Calculated properties

Calculations on the gas-phase insertion SiH(N(CH3)2)3 + SiF2 → CH3N(CH3)Si(N(CH3)2)(SiHF2)N(CH3)CH3 with PW6B95-D3(BJ)//ωB97X-D3(BJ) yield a ΔH_r(T = 298 K) of -120.8 kJ/mol.